Task: estimate the r2SCAN ΔSCF result for a Pt atom (bonded to 1 O at 2.10 Å and 8 Pt at 2.70 to 2.98 Å; in the electrode's outer plane) in a stack of amorphous HfO2 MIM capacitor with Pt(111) electrodes (remark: atoms' shifts narrowly missed their lab check; one small model of the interface; the stack has a lower, rebuilt form).
Answer: Pt 4f CLS vs. mean BE inside the electrode 0.19 eV